DFT results

formula	symmetry	system	theory	remark	result
one Cr atom on free-standing monolayer 1H-MoTe2 with one Mo vacancy	-	-	r2SCAN+rVV10	this method missed its lab check	binding energy at the global-minimum site with respect to the free atom, positive if bound 6.95 eV; transition-state energy relative to the isolated atom, for passage through the sheet -2.48 eV; relative energy of the deepest site (zero: Cr atom in its bulk) -3.20 eV; energy relative to bulk Cr at the transition state for passing through 1.27 eV; energy change from an adatom on the pristine sheet to the most stable site -5.83 eV; ΔE<sub>TS</sub> for passing through the sheet (ref. adatom on pristine sheet) -1.35 eV
non-crystalline SiO<sub>2</sub> with 4.1 surface OH groups per square nanometer	-	tetrakis(tert-butoxo)hafnium adsorbed on a full inhibitor layer of acetic acid (bound by AcOH + OH* → C2H3O2* + H2O; 3.4 per nm²), less one molecule per cell,, cell footprint 1.45 nm², gas pressure set to 10 Pa	transition-state theory on HSE06-D3(BJ)//r2SCAN+rVV10	not checked against measurements; one patch of a glass that a learned potential made; the slab has a lower form; with estimated vibrations	log10 of the equilibrium fractional coverage by the intact molecule at 250 °C, ignoring reactions -9.0
PtCl2(CO)2⁺ → PtCl2(CO)⁺ + CO (gas phase)	-	-	ωB97M-V//ωB97X-D3(BJ)	not checked against measurements	dissociation energy at 0 K 1.90 eV
clean Ir(111) surface	-	O atom (in CO; bonded to C) of the adsorbed product of the step CoCp(CO)2 → Co(C5H5)(CO)* + CO*, at a coverage of 0.98/nm²	r2SCAN on r2SCAN+rVV10 geometries	the product may have lower forms	ground-state Bader charge of O -1.11 e; Bader charge of O with the core hole (hole charge included) -0.73 e; core-hole-induced increase in the adsorbate's Bader electron count (overestimates CT) 0.92
(In, H) co-doped rutile TiO<sub>2</sub> (1 Ti-site In and 1 interstitial H in 8 f.u.)	-	lowest-energy configuration found, relaxed to zero stress, space group P1, parent rutile axes with a ≤ b	PBEsol on r2SCAN+rVV10 geometries	this method missed its lab check	electronic dielectric constant along a 6.51; ε<sub>∞</sub> (E ∥ b) 6.51; ε<sub>∞</sub> along c 7.38
a parallel bilayer of MoS2 sliding from AbA BcB to AbA CaC stacking	-	at -2% biaxial strain, sites lettered from the bottom, anions in capitals	r2SCAN+rVV10	not checked against measurements	maximum interlayer shear stress 446 MPa; monolayer (1L) 2D stiffness C11 166.6 N/m; monolayer (1L) 2D stiffness C12 40.2 N/m
nickel disilicide	Fm-3m	isolated 1.24 nm thick (111) slab, 12 atomic layers, Si termination top and bottom, bulk-truncated d<sub>12</sub>(Si–Ni) = 0.78 Å, ordered H adatoms (8 nm⁻²) on the top face only	RPBE on rescaled r2SCAN geometries	this method missed its lab check on elements' work functions	mean work function φ (upper and lower surfaces) 4.53 eV
Si dangling bond (backed by two Si and one Ge) with added H near the interface of SiO2 on Si0.75Ge0.25(110) strained to Si	-	distance from interface 2 into the Si<sub>0.75</sub>Ge<sub>0.25</sub>: 0.9 Å	HSE06	one site in one model; shallow levels aren't counted; a lower structure may be missing	stable charge state q for E<sub>F</sub> anywhere in the Si<sub>0.75</sub>Ge<sub>0.25</sub> band gap 0.00 e